At the sX-LDA level, ordered Ga0.75Al0.25P0.25Sb0.75 [Cm, #8] shows a calculated E_gap of 0.49 eV.

At the r2SCANh level, AuCu2PSe4 [I-42m, #121] (in the AgCu2PSe4 lattice) shows a calculated E_gap of 0.70 eV.

At the r2SCAN+D3(BJ) level, Cs3RbTe2 [P-4m2] shows a calculated E_gap of 2.16 eV.

At the r2SCAN+SOC level, Zr2Ag3 [P4/nmm, #129] (-1% (100) biaxial strain) shows a calculated E_gap of 0.00 eV.

According to hybrid DFT (HSE06), Tl3VSe4 [I-43m] (+4.5% biaxial strain in the (111) plane, other dimensions held) has a calculated E_gap of 2.36 eV.

According to hybrid DFT (HSE06), AuPdSn [F-43m] has a calculated E_gap of 0.00 eV.

According to DFT (PBEsol), NaAgF2 [P6_3/mmc, #194] has a calculated E_gap of 1.35 eV.

At the DFT (PBEsol) level, ordered AuNiAs0.5P0.5 [P4mm, #99] shows a calculated E_gap of 0.00 eV.

At the B1WC level, Si2SO3 [C2, #5] shows a calculated E_gap of 6.09 eV.

According to rMS-RPBEl, Cd3GeI8 [R-3m, #166] (-0.5% (0001) biaxial strain) has a calculated E_gap of 1.91 eV.

According to hybrid DFT (HSE06), Sc2AsS [C2/m] has a calculated E_gap of 0.00 eV.

According to DSH, YRhF6 [R-3, #148] has a calculated E_gap of 8.58 eV.

At the hybrid DFT (HSE06) level, Sc4Rh4TeS3 [P-43m] shows a calculated E_gap of 0.35 eV.

At the HLE17 level, B2PSb [R3m, #160] (+3% (11-20) biaxial strain) shows a calculated E_gap of 0.75 eV.

At the DD-RSH-CAM level, Mg3NiO4 [Pm-3m, #221] (+1.5% strain applied along the [110] axis) shows a calculated E_gap of 6.24 eV.

According to HISS, InGaAlP3 [Pmm2, #25] (in the InGaAlAs3 lattice) has a calculated E_gap of 2.07 eV.

According to hybrid DFT (HSE06), Zr2TaN3 [Immm, #71] has a calculated E_gap of 0.00 eV.

At the hybrid DFT (HSE06) level, CaPdPtGa2 [I-4m2] shows a calculated E_gap of 0.00 eV.

According to HSE03+SOC, ScW5 [Cmmm] has a calculated E_gap of 0.00 eV.

According to HISS, InGa6P7 [R3m, #160] (under 6 GPa) has a calculated E_gap of 2.05 eV.

At the r2SCAN+D3(BJ) level, VWO5 [P4/n, #85] shows a calculated E_gap of 1.13 eV.

At the hybrid DFT (HSE06) level, MoPt2 [Immm] (-1.6% biaxial strain in the (100) plane) shows a calculated E_gap of 0.00 eV.

At the HSE06+D3(BJ) level, 1T-tungsten disulfide shows a calculated E_gap of 0.00 eV. When WS2 (2H, P63/mmc) is measured, the band gap is 1.35 eV (bulk).

According to DSH, AgInCl4 [I-4] (on the lattice of NaInCl4) has a calculated E_gap of 5.87 eV.

At the hybrid DFT (HSE06) level, RbY2TlTe4 [P-6m2, #187] shows a calculated E_gap of 1.77 eV.

At the HSEsol level, ZrNbAl [P63/mmc] shows a calculated E_gap of 0.00 eV.

According to TM, CuScAl4O8 [R3m] has a calculated E_gap of 1.27 eV.

At the hybrid DFT (HSE06) level, ordered Ba0.5Ca0.5WO4 [I-4, #82] shows a calculated E_gap of 5.87 eV.

According to hybrid DFT (HSE06), magnesium metasilicate [R32, #155] (under 8 GPa) has a calculated E_gap of 7.63 eV. Experimentally, MgSiO3 (enstatite, Pbca) at ambient pressure has a band gap of 8.8 eV (300 K, normal-incidence specular reflectance).

According to HISS, CdGa2 [I4_1/amd, #141] has a calculated E_gap of 0.00 eV.

According to hybrid DFT (HSE06), TiMo2VSi4 [Pmm2] has a calculated E_gap of 0.00 eV.

At the hybrid DFT (HSE06) level, LaPtCu4 [F-43m, #216] shows a calculated E_gap of 0.00 eV.